With rev-vdW-DF2//r²SCAN+rVV10, we obtain for the ligand transfer O* + SOCl2 → O-SOCl* + Cl*, which hands Cl to a top Hf atom (originally bonded to 6 O) on bare monoclinic HfO2(-111) (1.31 nm² cell) (remark: not checked against measurements; a higher saddle may lie on the way; the ligand ends on another atom; the saddle covers only a later part of the step; the saddle covers only part of the step) a reverse activation energy of 1.72 eV.